Within PBE+D3(BJ), rhombohedral Ga4 S1 Se2 Te1 (space group R3m, No. 160) ((0001)-plane biaxial strain: +1.2%) is found to have an out-of-plane strain ε_⊥ for the (0001) orientation of -0.841 %.
trigonal Ga1 In3 Se4 (space group P3m1, No. 156) ((0001)-plane biaxial strain: -1%) was studied in PBE+D3(BJ), where its out-of-plane strain ε_⊥ for the (0001) orientation equals 0.603 %.
hexagonal Mo1 Nb1 S4 (space group P-6m2, No. 187) ((0001)-plane biaxial strain: +3%) was studied in PBE+D3(BJ), where its out-of-plane strain ε_⊥ for the (0001) orientation equals -0.712 %.
51R-SiC ((0001)-plane biaxial strain: +2%) was studied in DFT (PBEsol), where its out-of-plane strain ε_⊥ for the (0001) orientation equals -0.408 %.